- HgMgS<sub>4</sub>Zn<sub>2</sub> (space group Cm): SevenNet-l3i5 (machine-learned potential) mean atomic volume 22.5 Å³/atom
- AgMgZr (space group P4/nmm), (110) surface, d<sub>slab</sub> = 11.6 Å: optB88-vdW vacuum work function 3.55 eV
- Li35CoO36 (space group R-3m): HSE calculated largest eigenvalue gap in the neighborhood of the Fermi level 2.376 eV, calculated HOMO-LUMO energy gap ΔE<sub>HL</sub> 2.376 eV, maximum local spin moment 1.933 μ_B
- Ba<sub>5</sub>Sb<sub>3</sub> (space group P6<sub>3</sub>/mcm): HSE density of electronic states g(E) within roughly 0.4 eV on either side of the Fermi level 0.306 states/eV per atom
- As<sub>2</sub>Ba<sub>2</sub>Hg (space group Cmc2<sub>1</sub>): M06-SX calculated band gap 0.67 eV
- Cu2ZnSiSe4 (space group Pmn21), Sb substituting for Si, 1 in 4: GGA-PBEsol (remark: doubtful: the moment doesn't fit the electron count, so bands are partly filled on this k-mesh) total spin moment m<sub>s</sub> of the cell 0.624 μ_B, maximum local spin moment 0.069 μ_B
- AlGaPt<sub>4</sub> (space group Pmc2<sub>1</sub>): AM05 density of electronic states g(E) within roughly 0.4 eV on either side of the Fermi level 0.409 states/eV per atom
- Au<sub>2</sub>Br<sub>4</sub>K<sub>5</sub>Rb (space group C2): GGA-PBEsol bulk modulus 14 GPa